Ti2PdZn [P4mm], (110) surface, 6.8 Å film; GGA-PBE; density of states within about 0.2 eV of the Fermi level 1.099 states/eV per atom
PbGeCTe [R3m], sheet, 1 layer; rev-vdW-DF2; density of states within about 0.2 eV of the Fermi level 0.233 states/eV per atom
Zr3N2 [R-3c], (0001) surface, 5.2 Å film; DFT-LDA; density of states within about 0.2 eV of the Fermi level 1.081 states/eV per atom
NbS2Se2Sn [Pm], 2D slab, 2-layer stack; rev-vdW-DF2; density of states within about 0.2 eV of the Fermi level 0.394 states/eV per atom
B2 MgAu [Pm-3m]; GGA-PBEsol; density of states within about 0.2 eV of the Fermi level 0.282 states/eV per atom; mean Fermi velocity 13.43 10⁵ m/s
ZrTiSi2, (100) film, about 10 Å thick (on the ordered crystal's own axes), with Nb for the outermost Zr; GGA-PBEsol; density of states within about 0.2 eV of the Fermi level 0.539 states/eV per atom
orthorhombic PdSi(001) surface, 15.4 Å thick; GGA-PBEsol; density of states within about 0.2 eV of the Fermi level 0.385 states/eV per atom
GeNi2Si(010) surface [P21/m], 3.4 Å thick; GGA-PBE; density of states within about 0.2 eV of the Fermi level 0.607 states/eV per atom